At the r²SCAN+rVV10 level, interstitial O near the interface of amorphous SiO2 on monolayer MoS2 (0.1 Å into the monolayer MoS2 from interface 1, bonded to 1 S at charge 0, bonded to 1 S at charge -2) (remark: one site in one model; one charge is only metastable; a charge may be bound only by the small cell; the same calculation in HSE06 missed its lab check) shows a 0/-1 transition energy above the valence-band top of single-layer MoS2 of 2.02 eV.